{"formula": "Ca3Sn2", "sg": "P43212", "case": "119Sn Mössbauer spectrum", "xc": "DFT (r2SCAN)", "Sn IS vs. CaSnO₃ or SnO₂ [mm/s]": 1.90, "Mössbauer quadrupole splitting of tin [mm/s]": -1.40, "electric field gradient (EFG) V_zz at tin nuclei [×10²¹ V/m²]": 16.7, "EFG asymmetry parameter η at the Sn site": 0.19}
{"formula": "monoclinic C₄H₁₂Cl₄S₂Sn", "sg": "P2₁/c, monoclinic", "case": "119Sn Mössbauer spectroscopy", "xc": "r²SCAN+rVV10", "Sn IS vs. CaSnO₃ or SnO₂ [mm/s]": 0.89, "Mössbauer quadrupole splitting of tin [mm/s]": -0.19, "electric field gradient (EFG) V_zz at tin nuclei [×10²¹ V/m²]": 2.31, "EFG asymmetry parameter η at the Sn site": 0.13}
{"formula": "orthorhombic La₂SnP", "sg": "Cmcm, orthorhombic", "case": "119Sn Mössbauer spectroscopy", "xc": "r²SCAN+rVV10", "Sn IS vs. CaSnO₃ or SnO₂ [mm/s]": 1.99, "Mössbauer quadrupole splitting of tin [mm/s]": 1.63, "electric field gradient (EFG) V_zz at tin nuclei [×10²¹ V/m²]": -19.7, "EFG asymmetry parameter η at the Sn site": 0.01}
{"formula": "orthorhombic La₂NiSn", "sg": "Pnma, orthorhombic", "case": "119Sn Mössbauer spectroscopy", "xc": "DFT (r2SCAN)", "Sn IS vs. CaSnO₃ or SnO₂ [mm/s]": 1.86, "Mössbauer quadrupole splitting of tin [mm/s]": -0.23, "electric field gradient (EFG) V_zz at tin nuclei [×10²¹ V/m²]": 2.71, "EFG asymmetry parameter η at the Sn site": 0.31}
{"formula": "trigonal CaSn(OH)₂Br₂", "sg": "P3m1, trigonal", "case": "119Sn Mössbauer spectroscopy", "xc": "DFT (r2SCAN)", "Sn IS vs. CaSnO₃ or SnO₂ [mm/s]": 4.31, "Mössbauer quadrupole splitting of tin [mm/s]": -0.36, "electric field gradient (EFG) V_zz at tin nuclei [×10²¹ V/m²]": 4.33, "EFG asymmetry parameter η at the Sn site": 0.00}
{"formula": "rhombohedral HgIn₄SnS₈", "sg": "R3m, rhombohedral", "case": "119Sn Mössbauer spectroscopy", "xc": "DFT (r2SCAN)", "Sn IS vs. CaSnO₃ or SnO₂ [mm/s]": 3.79, "Mössbauer quadrupole splitting of tin [mm/s]": 0.25, "electric field gradient (EFG) V_zz at tin nuclei [×10²¹ V/m²]": -3.05, "EFG asymmetry parameter η at the Sn site": 0.00}
{"formula": "orthorhombic ErNiSn", "sg": "Pnma, orthorhombic", "case": "119Sn Mössbauer spectroscopy", "xc": "DFT (r2SCAN)", "Sn IS vs. CaSnO₃ or SnO₂ [mm/s]": 1.63, "Mössbauer quadrupole splitting of tin [mm/s]": -0.88, "electric field gradient (EFG) V_zz at tin nuclei [×10²¹ V/m²]": 10.6, "EFG asymmetry parameter η at the Sn site": 0.08}
{"formula": "monoclinic SnV₃O₈", "sg": "Cm, monoclinic", "case": "119Sn Mössbauer spectroscopy", "xc": "DFT (r2SCAN)", "Sn IS vs. CaSnO₃ or SnO₂ [mm/s]": 0.07, "Mössbauer quadrupole splitting of tin [mm/s]": -0.78, "electric field gradient (EFG) V_zz at tin nuclei [×10²¹ V/m²]": 9.34, "EFG asymmetry parameter η at the Sn site": 0.25}
{"formula": "orthorhombic YCuSnTe₂Se", "sg": "Cmcm, orthorhombic", "case": "119Sn Mössbauer spectroscopy", "xc": "r²SCAN+rVV10", "Sn IS vs. CaSnO₃ or SnO₂ [mm/s]": 3.79, "Mössbauer quadrupole splitting of tin [mm/s]": 0.38, "electric field gradient (EFG) V_zz at tin nuclei [×10²¹ V/m²]": -4.03, "EFG asymmetry parameter η at the Sn site": 0.91}
{"formula": "CaSnBi", "sg": "Cmcm", "case": "119Sn Mössbauer spectrum", "xc": "r²SCAN+rVV10", "Sn IS vs. CaSnO₃ or SnO₂ [mm/s]": 2.48, "Mössbauer quadrupole splitting of tin [mm/s]": 0.58, "electric field gradient (EFG) V_zz at tin nuclei [×10²¹ V/m²]": -6.90, "EFG asymmetry parameter η at the Sn site": 0.27}
{"formula": "monoclinic K₂Ag₂SnS₄", "sg": "P2/c, monoclinic", "case": "119Sn Mössbauer spectroscopy", "xc": "r²SCAN+rVV10", "Sn IS vs. CaSnO₃ or SnO₂ [mm/s]": 1.33, "Mössbauer quadrupole splitting of tin [mm/s]": 0.47, "electric field gradient (EFG) V_zz at tin nuclei [×10²¹ V/m²]": -5.22, "EFG asymmetry parameter η at the Sn site": 0.69}
{"formula": "rock-salt SnSb", "sg": "Fm3̄m, cubic", "case": "119Sn Mössbauer spectroscopy", "xc": "r²SCAN+rVV10", "Sn IS vs. CaSnO₃ or SnO₂ [mm/s]": 2.50, "Mössbauer quadrupole splitting of tin [mm/s]": 0.00}